Compound & Symmetry & Case & Theory & Remark & Result \\
\hline
Fr2Mn2BrCl5 & Amm2 & - & DD-RSH-CAM & not the ground state & computed energy band gap 6.8 eV \\
AuC4N4Na3 & R3c & - & r²SCAN+SOC & - & volume 16 Å³ per atom \\
Al4As3In3P4 & R3m & - & rMS-RPBEl & - & reciprocal of the direction-averaged inverse hole effective mass 0.239 m_0 \\
Ti2W & I4/mmm & - & LDA & - & DOS near E_F (about ±0.2 eV) 1.717 states/eV per atom; ⟨v_F⟩ 2.633 10⁵ m/s \\
As3Ga3In3PSb2 & Cm & - & r2SCAN & - & ΔH_f -0.3 eV per atom \\
Ag6In3Nb2Ta & Cmmm & - & PBEsol & without LO-TO splitting & highest optical phonon frequency at Γ 194 cm^-1 \\
Cu3Mg2W & P4/mmm & in the Mg2WRh3 lattice & PBEsol & - & ρ_0λ along c 15.14 10⁻¹⁶ Ω m² \\
AsCdSeTl & R3m & - & PET-OMat-S+D3(BJ) (machine-learned potential) & - & ΔH_f -0.2 eV per atom \\